Calculated properties

According to PBEsol, MnGeSe3 (R3) (remark: not the ground state; doubtful: it includes the strain energy of another functional's geometry) has a ΔHf of -0.24 eV/atom.
At the r²SCAN level, MgLaYO4 (I4mm) shows an electron effective mass of 0.54 m_0.